DFT results

| Crystal | System | Method | Remark | Decadic logarithm of the reactive sticking coefficient at 300 °C in the absence of blocking by the layer |
|---|---|---|---|---|
| reaction Ru(EtCp)(dmpd)* → Ru(CH3C(CH)CHC(CH2)CH3)(EtCp)* + H* on Ru(0001) precovered with 10.1 H per nm² | 1.59 nm² cell, dmpd: 2,4-dimethylpentadienyl | harmonic transition-state theory on optB88-vdW//rev-vdW-DF2 | the same calculation in rev-vdW-DF2 missed its lab check on clean surfaces' barriers; the search may have missed a lower arrangement of the layer; any barrier to entering the layer is left out; may be too fast, as any rise to the separated fragments isn't counted | 0.0 |